Simulation summary

Crystal	Symmetry	System	Method	Remark	Result
CaCoCuGe2	I-4m2	neutral Ge-on-Cu antisite, 25-atom cell	r²SCAN	doubtful	net magnetic moment of the simulation cell (spin only) 6.852 μ_B
SrSiO3	Pm-3m	Sc substituting for Sr, 1 in 8	TASK	-	net magnetic moment of the simulation cell (spin only) 0.910 μ_B; largest atomic spin magnetic moment 0.800 μ_B
CrF6FeTl2	I4/mmm	Zn incorporated on the Tl sublattice (Zn_Tl), sublattice concentration 1/6	r²SCAN	-	net magnetic moment of the simulation cell (spin only) 23 μ_B; largest atomic spin magnetic moment 3.701 μ_B
wolframite-type NiMoO4	P2/c	Ca substituting for Mo, 12.5% Ca	PBEsol+SOC	not the ground state	net magnetic moment of the simulation cell (spin only) 11.98 μ_B; largest atomic spin magnetic moment 1.442 μ_B; maximum magnitude of the site-projected orbital moment 0.137 μ_B
F7Na2NiV	Imma	neutral Na vacancy (Vac_Na) (site 1 of 2), supercell of 44 atoms	r2SCAN+rVV10	not the ground state	net magnetic moment of the simulation cell (spin only) 15 μ_B; largest atomic spin magnetic moment 1.750 μ_B
Cl2N3S2V	P-1	P incorporated on the N sublattice (P_N) (next to 1 S and 1 V), P doping level: 16.7%	LDA	-	net magnetic moment of the simulation cell (spin only) 1.986 μ_B
tetragonal scheelite BiO4V	-	Zr incorporated on the Bi sublattice (Zr_Bi), sublattice concentration 1/4	r2SCAN-L	-	net magnetic moment of the simulation cell (spin only) 1 μ_B; largest atomic spin magnetic moment 0.817 μ_B
O4SnSr2	P42/ncm	Cr incorporated on the Sn sublattice (Cr_Sn), sublattice concentration 1/4	WC	-	net magnetic moment of the simulation cell (spin only) 2 μ_B; largest atomic spin magnetic moment 1.906 μ_B